Simulation summary

When HgGaSbTe (#160) is calculated with PET-OMAD-S (machine-learned potential) (remark: without LO-TO splitting), the highest Γ-point phonon frequency is 204 cm⁻¹.